Computed values

According to DFT (LDA), the (0 1 0) facet of orthorhombic Ir3B2 (Fdd2) (9.0 Å film) has a DOS within ~0.2 eV of E_F of 0.672 states/eV per atom.
According to DFT-PBEsol, the (1 0 0) facet of orthorhombic LaNi2GeN (Cmcm) (7.3 Å film) has a DOS within ~0.2 eV of E_F of 0.657 states/eV per atom.
According to rev-vdW-DF2, tetragonal Pt3Cu2 (P4/m) has a DOS within ~0.2 eV of E_F of 1.038 states/eV per atom.
According to DFT-HSE06, the (10-10) surface of Y3NiGa3Si2 (P-62m) (11.8 Å film) has a DOS within ~0.2 eV of E_F of 0.222 states/eV per atom.
At the DFT-HSE06 level, monoclinic Ca2Rh2Sb (C2/c) shows a DOS within ~0.2 eV of E_F of 0.199 states/eV per atom.
At the DFT-PBEsol level, the (11-20) surface of CrTiSiN (R3m) (5.8 Å film) shows a DOS within ~0.2 eV of E_F of 0.867 states/eV per atom, a spin polarisation near the Fermi level of 6.32 % and a largest atomic spin magnetic moment of 1.109 μ_B.
According to DFT-PBEsol, tetragonal Zr2TiGa2 (P4/mbm) has a DOS within ~0.2 eV of E_F of 1.094 states/eV per atom, a spin polarisation near the Fermi level of 1.41 % and a largest atomic spin magnetic moment of 0.591 μ_B.
At the DFT (LDA) level, the (110) surface of Zr2FeIn (P4/mmm) (4.4 Å film) (remark: doubtful) shows a DOS within ~0.2 eV of E_F of 0.920 states/eV per atom and a largest atomic spin magnetic moment of 0.000 μ_B.
According to DFT-PBEsol, Ba2PdSn6 (P-3m1) has a DOS within ~0.2 eV of E_F of 0.405 states/eV per atom, a G_H of 25.53 GPa, a VRH-averaged elastic modulus E of 64.19 GPa, an elastic tensor component C11 of 70.40 GPa, an elastic tensor component C12 of 21.88 GPa and an elastic tensor component C13 of 31.80 GPa.
At the DFT-PBEsol level, the (110) surface of MoRu2 (C2/m) (10.5 Å film) shows a DOS within ~0.2 eV of E_F of 1.022 states/eV per atom.
At the v2-sregTM level, the (0 0 1) facet of monoclinic Ti2Nb2C3 (C2/m) (15.8 Å film) shows a DOS within ~0.2 eV of E_F of 0.557 states/eV per atom.
According to DFT-PBEsol, the (1 1 0) facet of cubic Ir2ZnAl (Fm-3m) (6.3 Å film) (remark: doubtful) has a DOS within ~0.2 eV of E_F of 0.718 states/eV per atom.
According to DFT-PBEsol, the (10-10) surface of Nb2PdAl3 (P63/mmc) (4.5 Å film) has a DOS within ~0.2 eV of E_F of 0.944 states/eV per atom.
According to DFT-PBEsol, the (10-11) facet of rhombohedral Cr2Rh2C (R-3m) (9.3 Å film) has a DOS within ~0.2 eV of E_F of 1.004 states/eV per atom, a spin polarisation near the Fermi level of 9.25 % and a largest atomic spin magnetic moment of 1.201 μ_B.
According to DFT-PBEsol, the (1 0 0) facet of monoclinic La2Ag2O5 (C2/m) (6.1 Å film) has a DOS within ~0.2 eV of E_F of 0.288 states/eV per atom.
According to DFT (LDA), orthorhombic CsGaP (Immm) has a DOS within ~0.2 eV of E_F of 0.281 states/eV per atom.
According to DFT (LDA), a (001) film of Nb2W (about 10 Å thick, with Si for the outermost Nb) has a DOS within ~0.2 eV of E_F of 0.638 states/eV per atom.
At the OFR2 level, a (110) film of MgRu2Al3 (about 9 Å thick (on the ordered crystal's own axes), with Ga for the outermost Al) shows a DOS within ~0.2 eV of E_F of 0.465 states/eV per atom.
According to DFT-PBEsol, the (0 1 0) facet of orthorhombic AgAl3 (Pmmn) (8.0 Å film) (remark: doubtful) has a DOS within ~0.2 eV of E_F of 0.347 states/eV per atom.
According to DFT-HSE06, the (11-20) facet of trigonal MoMnGaC (P-3m1) (5.9 Å film) has a DOS within ~0.2 eV of E_F of 0.314 states/eV per atom, a spin polarisation near the Fermi level of 1.23 % and a largest atomic spin magnetic moment of 3.521 μ_B.
At the DFT-r2SCAN level, the (1 1 0) facet of monoclinic Ta5Cu (C2/m) (12.8 Å film) shows a DOS within ~0.2 eV of E_F of 0.887 states/eV per atom.
According to DFT-r2SCAN, the (110) surface of ScRhCuAl (F-43m) (8.7 Å film) has a DOS within ~0.2 eV of E_F of 0.558 states/eV per atom.
According to DFT-r2SCAN, the (1 0 0) facet of tetragonal Au2Ag2SnBi (I4mm) (6.2 Å film) (remark: doubtful) has a DOS within ~0.2 eV of E_F of 0.233 states/eV per atom.
According to DFT-r2SCAN, the (1 1 0) facet of cubic HfMnIr2 (Fm-3m) (8.9 Å film) has a DOS within ~0.2 eV of E_F of 0.543 states/eV per atom, a spin polarisation near the Fermi level of -0.71 % and a largest atomic spin magnetic moment of 4.239 μ_B.
At the DFT-r2SCAN level, the (11-20) facet of rhombohedral Mg8ScPt6 (R-3) (7.7 Å film) shows a DOS within ~0.2 eV of E_F of 0.405 states/eV per atom.
At the DFT-PBEsol level, a (010) film of Y2Ni2Sn (about 11 Å thick) shows a DOS within ~0.2 eV of E_F of 0.735 states/eV per atom.
According to SOGGA, a (010) film of Au4CuGa (about 11 Å thick ({001} on the underlying tetragonal axes)) has a DOS within ~0.2 eV of E_F of 0.358 states/eV per atom.
According to r²SCAN-L, the (1 0 1) facet of tetragonal Ta4FeRh (P4/mcc) (7.8 Å film) has a DOS within ~0.2 eV of E_F of 1.080 states/eV per atom.
At the DFT-r2SCAN level, the (11-20) facet of hexagonal Ru4Rh3Ni (P-6m2) (6.7 Å film) shows a DOS within ~0.2 eV of E_F of 1.166 states/eV per atom, a spin polarisation near the Fermi level of -7.32 % and a largest atomic spin magnetic moment of 1.089 μ_B.
At the DFT-r2SCAN level, the (0 1 0) facet of monoclinic BaPt2InSn (P21/m) (7.0 Å film) shows a DOS within ~0.2 eV of E_F of 0.512 states/eV per atom.
At the DFT-PBEsol level, monoclinic Zr2Ta2WC5 (C2/m) shows a DOS within ~0.2 eV of E_F of 0.336 states/eV per atom, a G_H of 207.1 GPa, a VRH-averaged elastic modulus E of 506.9 GPa, a Poisson's ratio (Hill) of 0.224, a v_L (polycrystal) of 7.117 km/s and a transverse acoustic velocity v_T in polycrystalline form of 4.245 km/s.
According to DFT (LDA), cubic TaW (Fd-3m) has a DOS within ~0.2 eV of E_F of 0.708 states/eV per atom and a Fermi-surface average of v_F of 6.879 10⁵ m/s.